Compound  Case  Method  Remark  Result
V_O–N complex near the a-Al2O3/a-In3GaZn2O8 interface  at a depth of 0.4 Å in amorphous In3GaZn2O8 from interface 1  DFT-HSE06  one site in one model; one charge is only metastable; the glass itself may hold the carrier; this method missed its lab check  0/-1 trap level above the valence band edge of amorphous In3GaZn2O8 2.33 eV
missing O atom near the interface of amorphous HfO2 with amorphous In3GaZn2O8  0.1 Å from interface 1 in a-HfO2, coordinated by 2 Hf and 1 Zn  TASK  one site in one model; one charge is only metastable; not converged with the cell's size; a lower structure may be missing; the same calculation in HSE06 missed its lab check  +2/0 trap level above the valence band edge of amorphous In3GaZn2O8 2.73 eV